r2SCAN+U run on NiGeF₄ (Pmn2₁, orthorhombic) finished: calculated ∂E_g/∂(ln V) = 1.66 eV, calculated direct-gap volume deformation potential a_V = 1.54 eV, logarithmic derivative of the magnetic moment with respect to volume = 0.01